{"formula": "Ru(CO)4 adsorbed on Ru/Si-terminated CsCl-type RuSi(110) precovered with 6.2 CH3 per nm²", "case": "0.97 nm² cell", "xc": "r2SCAN+rVV10//rev-vdW-DF2", "remark": "the same calculation in rev-vdW-DF2 missed its lab check on clean surfaces; the surface itself rearranges; an adsorbed state may be short-lived", "adsorption energy (negative if bound) [eV]": -3.13}
{"formula": "Mo2N", "sg": "I4_1/amd", "case": "Pt interstitial (Pt_{i})", "xc": "r²SCAN", "remark": "not checked against measurements; the host's order may not be its lowest; the perfect host can distort, which makes this less sure; the ideal crystal is unstable in this method; a lower, disordered structure isn't counted", "solution energy (against bulk Pt) [eV]": 4.21}
{"formula": "amorphous Ga-Zn mixed oxide with a molar Ga-to-Zn ratio of 1:2", "case": "Zn atom (bonded to 5 O; to 4 O without the defect; 2.49 Å from the defect) at interstitial H (charge -1; as a hydroxyl; nearest metals Zn at 2.5 Å, Zn at 2.6 Å, Ga at 2.7 Å, Zn at 2.7 Å and Ga at 2.7 Å)", "xc": "r²SCAN", "remark": "not checked against measurements; a learned potential made the glass; metals trap two of the electrons, and in HSE06 such forms are almost never as stable as charge +1; includes a lasting rearrangement of the glass; without the cell's charged background, about 0.2 eV higher per unit of positive charge; with the core hole its sign may differ", "initial-state Zn 1s binding-energy shift (relative to its element's mean in the defect-free film) [eV]": 0.08, "initial-state Zn 1s binding-energy shift (relative to the same atom without the defect) [eV]": 0.04}
{"formula": "monoclinic ZrO2", "case": "native O interstitial adjacent to a Cl-for-O substitution (O_{i}–Cl_{O}), charge -2, spin 1/2, on the O site with 3 Zr at a mean 2.09 Å, about C1 symmetry, nucleus: Zr with 6 O at 2.11 to 2.28 Å and 1 Cl at 2.48 Å, with the most spin", "xc": "r2SCAN on HSE06 geometries", "remark": "hardly checked against measurements for such a metal; the orbital term is left out, and may be large; the isotropic part lacks core polarization; in a test radical the isotropic part was over 25% off the all-electron value", "axial ⁹¹Zr hyperfine coupling b (A∥ = a + 2b) [MHz]": 8.87}
{"formula": "single Ni interstitial in silicon-rich amorphous SiN:H with 13% H content", "case": "charge 0, mean over cells", "xc": "r²SCAN", "remark": "the glass is a bond-switching model", "net spin moment (at the start of migration) [μB]": 0.0, "distance from Ni to its nearest atom (at the start of migration) [Å]": 1.85, "strain energy of the glass (at the start of migration) [eV]": 1.21}
{"formula": "a-InGaZnO4 (6.9 OH/nm²)", "case": "band of the O-H stretch of weakly hydrogen-bonded OH bonded to Ga (one mode per cell) at the reacting site after the step O-HfCl3* + H2O → O-HfCl2(OH)* + HCl (earlier: HfCl4 binds at O-H and loses Cl as HCl), 1.2 nm² cell", "xc": "r2SCAN+rVV10", "remark": "not checked against measurements; one small patch, and a learned potential made the glass; other bonds also changed, which the equation doesn't show; the product may have lower forms", "infrared intensity (per cell, field normal to the surface) [km/mol]": 22}
{"formula": "wurtzite ZnO", "sg": "P63mc", "case": "S on O's site, charge +1, spin 1/2, about C1 symmetry", "xc": "PBEsol on HSE06 geometries", "remark": "this charge is never the stable one; not fully relaxed; probably depends on the cell's size; sensitive to the k-mesh", "net spin on all the O atoms [electrons]": 0.69, "net spin on all the S atoms [electrons]": 0.09, "net spin on all the Zn atoms [electrons]": 0.22}
{"formula": "In2O3 in the amorphous state", "case": "O atom (bonded to 3 In; 2.67 Å from the defect) at an O vacancy (charge 0; the missing O was bonded to 4 In; nearest metals In at 1.7 Å, In at 2.2 Å, In at 2.3 Å, In at 2.6 Å and In at 3.8 Å)", "xc": "r²SCAN", "remark": "such values missed their lab check; a learned potential made the glass; it may ionize in a larger cell; includes a lasting rearrangement of the glass", "quadrupole coupling C_Q of ¹⁷O [MHz]": -2.94, "field-gradient asymmetry η": 0.27}
{"formula": "beta-Ga2O3", "sg": "C2/m", "case": "Te on O's site, charge +2, on the O site with 3 Ga at 1.84 to 1.94 Å, atom: O with 2 Ga at 1.93 to 2.08 Å and 1 Te at 2.04 Å, 2.0 Å from the defect", "xc": "PBEsol ΔSCF on r2SCAN geometries", "remark": "such values missed their lab check", "core-level O 1s binding-energy shift (relative to the same site in the perfect crystal) [eV]": 1.45, "core-level O 1s binding-energy shift (relative to the mean over O's sites in the perfect crystal) [eV]": 1.23}
{"formula": "bare monoclinic HfO2(001)", "case": "surface Hf atom (bonded to 4 O, and to 2 F of the adsorbate; 0.8 Å below the adsorbate-free surface's top heavy atom) beside intact adsorbed SiF4, coverage 0.95 per nm²", "xc": "r2SCAN+rVV10", "remark": "the surface is metastable, as it has a lower form; at best metastable, as a reacted form is lower; a bond of the surface opens", "shortest bond length Hf-O [Å]": 1.89, "longest bond length Hf-O [Å]": 2.16, "shortest bond length Hf-F (to the adsorbate) [Å]": 2.20, "longest bond length Hf-F (to the adsorbate) [Å]": 2.29}
{"formula": "zinc-blende InP", "sg": "F-43m", "case": "Pd on In's site, net spin 2 μB at charge -1 and 1 μB at charge -2", "xc": "DD-r2SCAN", "remark": "the spin is unsure", "mass-weighted displacement ΔQ between the charge states (-1/-2) [amu^½ Å]": 2.88, "largest displacement of an atom between the charge states (-1/-2) [Å]": 0.10}
{"formula": "La2O3(0001) (hexagonal, hydroxylated, 10.0 OH/nm²)", "case": "Al atom (in CH3AlCl; bonded to C and Cl, and to 2 O of the surface) of the adsorbed product of the step O-H* + AlMe2Cl → O-AlMeCl* + CH4, coverage 0.83 per nm²", "xc": "r2SCAN ΔSCF on r2SCAN+rVV10 geometries", "remark": "not checked against measurements; one of several forms of this termination; the surface is metastable, as it has a lower form; the product may have lower forms", "initial-state part of the Al 2p3/2 shift (relative to Al bonded to 2 C and Cl in gaseous AlMe2Cl) [eV]": -1.99}
{"formula": "β-Si3N4(0001) at a coverage of 6.0 F nm⁻² plus 6.0 NH nm⁻²", "case": "ligand transfer F* + AlCl3 → Cl* + AlFCl2, which hands Cl to a top Si atom (originally bonded to 3 N and 1 F), 1.50 nm² cell", "xc": "rev-vdW-DF2//r2SCAN+rVV10", "remark": "not checked against measurements", "adsorption energy before reaction (negative if bound) [eV]": -0.86, "reaction energy (from the separated reactants to the separated products) [eV]": 0.34, "reaction energy (from the separated reactants to the adsorbed products, before desorption) [eV]": -0.57, "desorption energy of the gaseous product [eV]": 0.91}
{"formula": "clean InAs(001)-β2(2×4)", "case": "reaction Ga(C2H5)3(g) → Ga(C2H5)2* + C2H5* (dissociative adsorption) at the two atoms of one dimer (bare As and bare As), the dimer is a top one, 2.96 nm² cell", "xc": "transition-state theory on HSE06-D3(BJ)//r2SCAN+rVV10", "remark": "r2SCAN+rVV10 missed its lab check on barriers", "log10 of the rate constant of crossing the barrier in s⁻¹ (from the adsorbed state, 400 °C)": 3.7, "log10 of the rate constant of crossing the barrier in s⁻¹ (from the adsorbed state, 550 °C)": 5.4, "log10 of the rate constant of crossing the barrier in s⁻¹ (from the adsorbed state, 700 °C)": 6.5}
{"formula": "6-cation-layer rutile (P42/mnm) SnO2(110) slab in vacuum", "case": "2×1 cell, bare, doped with 2 Ga for Sn and 1 O vacancy per 43 Å² cell, dopants in the second cation layer", "xc": "r2SCAN on r2SCAN+rVV10 geometries", "remark": "not checked against measurements", "solution energy (taking up β-Ga2O3 and giving off rutile SnO2) [eV per Ga]": 0.896, "change on doping in the vacuum-level step (face near the dopants minus far face) [eV]": 0.01}
{"formula": "N-covered RuAl(110) at a coverage of 8.0 N atoms/nm², starting from the clean surface", "case": "1.00 nm² cell", "xc": "r2SCAN+rVV10", "remark": "a rebuilt layer, which a real surface needn't reach; r2SCAN+rVV10's magnetism here may be an artefact", "number of broken back bonds in the cell": 29}